LAK on r2SCAN geometries predicts that a metal with a share of the trapped electrons at an O vacancy (charge 0) in amorphous In-Ga-Zn oxide (In:Ga:Zn = 1:2:1) (remark: such values missed their lab check; a learned potential made the glass; some sites include a lasting rearrangement of the glass) has a size of the quadrupole coupling C_Q of ⁶⁷Zn (mean over 5 sites where that is Zn) of 17.5 MHz, a size of the quadrupole coupling C_Q of ⁶⁷Zn (lowest of 5 sites where that is Zn) of 9.4 MHz, a size of the quadrupole coupling C_Q of ⁶⁷Zn (highest of 5 sites where that is Zn) of 28.8 MHz, a scatter (1σ) of the size of the quadrupole coupling C_Q of ⁶⁷Zn (over 5 sites where that is Zn) of 7.5 MHz, a size of the quadrupole coupling C_Q of ⁷¹Ga (mean over 38 sites where that is Ga) of 20.0 MHz and a size of the quadrupole coupling C_Q of ⁷¹Ga (lowest of 38 sites where that is Ga) of 6.7 MHz.
LAK on r2SCAN geometries predicts that the metal atom (of those within 4 Å) whose 1s level changes most at an O vacancy (charge +2) in amorphous Ga-Zn oxide (Ga:Zn = 2:1) (remark: such values missed their lab check; a learned potential made the glass; some sites include a lasting rearrangement of the glass) has a size of the quadrupole coupling C_Q of ⁶⁷Zn (mean over 12 sites where that is Zn) of 41.4 MHz, a size of the quadrupole coupling C_Q of ⁶⁷Zn (lowest of 12 sites where that is Zn) of 20.7 MHz, a size of the quadrupole coupling C_Q of ⁶⁷Zn (highest of 12 sites where that is Zn) of 58.6 MHz, a scatter (1σ) of the size of the quadrupole coupling C_Q of ⁶⁷Zn (over 12 sites where that is Zn) of 14.0 MHz, a size of the quadrupole coupling C_Q of ⁶⁷Zn (mean over the 7 sites where it's bonded to 3 O) of 52.1 MHz and a size of the quadrupole coupling C_Q of ⁶⁷Zn (mean over the 4 sites where it's bonded to 4 O) of 26.5 MHz.